First-principles data

Within BEEF-vdW on rescaled rev-vdW-DF2 geometries, outward diffusion of O at the Al-terminated γ-TiAl(110) surface (indices of the four-atom cell, the most weakly bound atom of an adsorbed layer of 4.4 O atoms/nm² (3 per cell), with the others left on the surface, from its most stable site up to 2.15 Å deep to that on the surface) (remark: not checked against measurements; the shallow and deep sites lie at nearly one depth) is found to have an overall classical barrier height (ZPE excluded) of 0.83 eV.

Within DFT (PBEsol), Hf$_{2}$Zn (I4/mmm) (r2SCAN structure) is found to have an a-axis ρ₀λ figure of merit in the constant-mean-free-path approximation of 10.5 ×10⁻¹⁶ Ω m², a product of bulk resistivity and electron mean free path for current along c, with constant mean free path of 20.2 ×10⁻¹⁶ Ω m² and a constant-mean-free-path ρλ (harmonic mean over the three principal axes) of 12.5 ×10⁻¹⁶ Ω m².

CrB-type NiB was studied in PBEsol + Boltzmann transport (remark: the same calculation in r2SCAN missed its lab check), where its electrical resistivity due to phonon scattering at 295 K, current along a equals 12.3 uOhm cm, its phonon-limited electrical resistivity along b at 295 K equals 9.73 uOhm cm, its ρ$_{c}$(295 K), phonon-limited equals 8.22 uOhm cm and its average electrical resistivity over crystal directions at 295 K, phonon scattering only equals 9.80 uOhm cm.

B penetration into Mo(110) (1.8 B atoms/nm², from its most stable site up to 2.15 Å deep to that 2.15 to 4.3 Å deep) was studied in rev-vdW-DF2 + harmonic transition-state theory (remark: not checked against measurements), where its decadic logarithm of the 200 °C rate coefficient in s⁻¹ equals -4.4, its decadic logarithm of the 300 °C rate coefficient in s⁻¹ equals -1.3 and its decadic logarithm of the 400 °C rate coefficient in s⁻¹ equals 0.9.